Crystal  System  Method  Substitution energy E_sub [eV]
PbFI  Bi_Pb in a sheet, biaxial ε∥ = +1.5%, doping level 1 in 8  GGA-PBE  1.6